Computed values

[HSE06+SOC] Gd2Cl3 (C2/m), neutral Gd interstitial, 30-atom cell (remark: doubtful): calculated largest gap near EF = 0.395 eV, calculated ε(lowest unoccupied) − ε(highest occupied) = 0.395 eV, total magnetic moment per cell = 93.37 μB, maximum local spin moment = 7.274 μB, largest single-atom μ_orb (magnitude) = 0.045 μB [observed: undoped Gd2Cl3 (C2/m): band gap 0.85 eV (from slope of log resistivity vs 1/T, resistivity versus temperature)]
[EAM (force field)] trigonal CoCu2Al3 (P3m1) (remark: doubtful: it relaxed to a cell whose proportions differ from the given one's by over 8%; without LO-TO splitting): highest-frequency Γ mode without LO–TO splitting = 302 cm^-1
[PBEsol+D3] MgAu2Bi (P4/mmm), (110) surface, 7.3 Å film (remark: doubtful): WF = 4.32 eV
[r²SCAN+SOC] HgZn4S2Te3 (Cm): direction-averaged hole mass mh (harmonic mean) = 0.219 m_0
[r2SCAN meta-GGA] orthorhombic Hf2TiNbSi8 (C222), neutral Hf-on-Si antisite (next to 3 Hf, 1 Nb, 9 Si and 1 Ti), 36-atom supercell, referenced to the pure elements: E_form = 1.39 eV
[HSEsol] tetragonal Pt4Si(100) (P4/nmm), slab thickness = 7.9 Å (remark: doubtful: it includes the strain energy of another functional's geometry): E_surf = 2.02 J m⁻²
[WC] monoclinic Li10CuAgO8 (C2/m): heat of formation = -1.52 eV/atom
[r²SCAN+D3(BJ)-ATM] Ti2Ru (Cmcm), (010) surface, 6.6 Å film: WF = 4.35 eV
[HSE06 hybrid DFT] Ba2V3O9 (P21), Br substituting for V (site 2 of 3), 1 in 6: length of lattice vector a = 8.803 Å, unit-cell edge length b = 5.810 Å, length of lattice vector c = 9.867 Å, mean distance between the dopant and its 4 nearest neighbours = 1.874 Å, atomic volume change ΔΩ/Ω0 = 4.812 %
[r2SCAN meta-GGA] trigonal Ba2SrSb2(11-20) (P-3m1), slab thickness = 8.6 Å: E_surf = 0.46 J m⁻²
[r2SCAN meta-GGA] tetragonal CdIn2O4 (I4_1/amd), Hf-for-Cd substitution, sublattice concentration 1/4: length of lattice vector a = 6.549 Å, length of lattice vector c = 9.315 Å, mean distance between the dopant and its 4 nearest neighbours = 1.984 Å, atomic volume change ΔΩ/Ω0 = 1.773 %
[r2SCAN meta-GGA] Mo2Ir3Rh3 (P-6m2), neutral N interstitial, 24-atom cell: density of electronic states g(E) within roughly 0.4 eV on either side of the Fermi level = 0.742 states/eV per atom
[r2SCAN meta-GGA] L10 TaIr, Nb-for-Ta substitution, dopant: Nb, 12.5%: density of electronic states g(E) within roughly 0.4 eV on either side of the Fermi level = 0.613 states/eV per atom
[r²SCAN+D3(BJ)-ATM] pinchite (Hg5O4Cl2), S-for-O substitution, sublattice concentration 1/16: ΔE_sub = 0.40 eV
[HISS] LiOsF6 (R-3): maximum local spin moment = 1.791 μB
[MS0] triclinic Ca2AlCrF10 (P-1): total magnetic moment per atom = 0.21 μB per atom
[r2SCAN meta-GGA] orthorhombic Ti3MoPt (Cmcm): calculated bandgap = 0.00 eV
[PET-MAD-S 1.6 (machine-learned potential)] monoclinic Pb4SSe2Te (C2/m): G_VRH = 22.33 GPa, Hill-averaged Young's modulus = 57.77 GPa, polycrystalline Poisson's ratio ν (Hill average) = 0.294, longitudinal sound speed in the polycrystalline material = 3.114 km s⁻¹, transverse elastic wave velocity in the polycrystal = 1.683 km s⁻¹, θD^el = 179.6 K
[HSE06 hybrid DFT] hexagonal CaMg6Zn6(10-11) (P6/mmm), slab thickness = 8.4 Å: calculated bandgap = 0.00 eV
[rVV10] orthorhombic GdSI (Pmmn), two-dimensional (2D) nanosheet, number of layers: 1: mean distance to the closest neighbouring atom = 2.866 Å, thickness d from the bottommost to the topmost atom = 6.840 Å, length of lattice vector a = 4.255 Å, unit-cell edge length b = 5.396 Å
[DFT (PBEsol)] orthorhombic K2LiGaP2 (Ibam): density = 2.648 g/cc, mean distance to the closest neighbouring atom = 2.726 Å, length of lattice vector a = 6.068 Å, unit-cell edge length b = 14.64 Å, length of lattice vector c = 6.121 Å, Ga–neighbour distance averaged over the 4 closest atoms = 2.436 Å
[DFT-LDA] Y2Hf2N3 (C2/m), (001) surface, 5.5 Å film: density of electronic states g(E) within roughly 0.2 eV on either side of the Fermi level = 0.887 states/eV per atom
[r2SCAN meta-GGA] Sr2Rh4AgSb3 (P-4m2): density of electronic states g(E) within roughly 0.4 eV on either side of the Fermi level = 0.609 states/eV per atom
[r2SCAN meta-GGA] BaLaPd2Ga2 (P-3m1), Co substituting for Pd, 1 in 8: ΔE_sub = 1.72 eV
[MACE-MPA-0 (machine-learned potential)] tetragonal Sr4Sb2O (I4mm) (remark: doubtful; without LO-TO splitting): highest-frequency Γ mode without LO–TO splitting = 258 cm^-1
[DFT (PBEsol)] hexagonal YbAuIn(10-10) (P-62m), slab thickness = 20.2 Å: E_surf = 1.12 J m⁻²
[HSEsol] cubic YPtPdIn(110) (F-43m), slab thickness = 4.7 Å: WF = 3.34 eV
[PET-MAD-S 1.6 (machine-learned potential)] monoclinic MgHgTe2 (C2/c): heat of formation = -0.57 eV/atom
[PET-OMat-S (machine-learned potential)] Co2FeAl (Fm-3m), Mn substituting for Co, 1 in 16: ΔE_sub = 0.70 eV
[DFT (PBEsol)] MoSiC2 (R3m), (11-20) surface, 6.2 Å film: density of electronic states g(E) within roughly 0.2 eV on either side of the Fermi level = 0.375 states/eV per atom
[EAM (force field)] trigonal Ta3W4Mo2 (P-3m1): bulk elastic modulus = 257 GPa
[MACE-MPA-0 (machine-learned potential)] BaPt2As2 (I4/mmm), (100) surface, 4.5 Å film: E_surf = 0.61 J m⁻²